| Crystal | Symmetry | Functional | Result |
|---|---|---|---|
| V4Mn5Fe | P4/mmm | DFT-r2SCAN | interband imaginary permittivity ε″ at 0.5 eV 74; interband imaginary permittivity ε″ at 0.75 eV 45; interband imaginary permittivity ε″ at 1 eV 30; interband imaginary permittivity ε″ at 1.25 eV 22; interband imaginary permittivity ε″ at 1.5 eV 22; interband imaginary permittivity ε″ at 2 eV 17 |
| Hf6Sn2B | P-62m | DFT-r2SCAN | interband imaginary permittivity ε″ at 3 eV 11; interband imaginary permittivity ε″ at 5 eV 7.4 |
| Ti4NSe5 | C2/m | DFT-r2SCAN | interband imaginary permittivity ε″ at 0.5 eV 9.9; interband imaginary permittivity ε″ at 0.75 eV 11; interband imaginary permittivity ε″ at 1 eV 14; interband imaginary permittivity ε″ at 1.25 eV 19; interband imaginary permittivity ε″ at 1.5 eV 19; interband imaginary permittivity ε″ at 2 eV 15 |
| Hf3Bi | Cmcm | DFT-r2SCAN | interband imaginary permittivity ε″ at 3 eV 17; interband imaginary permittivity ε″ at 5 eV 10 |